Within PBE, PbTi2SnO6 (space group P4/mmm) is found to have a hole mass (harmonic mean over directions) of 0.417 m_e. Li2Pb2Mg2O5 (space group P-3m1) (on the lattice of Li2Ba2Mg2O5) was studied in PBE (remark: doubtful), where its hole mass (harmonic mean over directions) equals 0.723 m_e. Li2NbO6Ta (space group P4/mmm) was studied in LDA (remark: doubtful), where its hole mass (harmonic mean over directions) equals 1.759 m_e. A sheet of BiSbSeTe2 (+4% biaxial strain in its plane) was studied in rSCAN, where its hole mass (harmonic mean over directions) equals 0.634 m_e.